Computed values

* TaSeS (R3m, rhombohedral), R3m order with 40% unlike pairs: mBEEF (remark: doubtful: it includes the strain energy of another functional's geometry) energy per atom referenced to the R3m-ordered phase with 15% unlike pairs -9.814 meV atom⁻¹